interstitial O atom at the boundary between fcc Cu grains meeting on (1 -4 1)/(-11 -4 5), asymmetric Σ27, 35.4°, position 30 in the MLIP stability order of 91 sites (most stable = 1), coverage of 1.23 solute atoms per nm² by DFT-PBEsol (remark: not checked against measurements) → segregation energy vs. lowest-energy bulk site in Cu (E_seg < 0: bound) -0.83 eV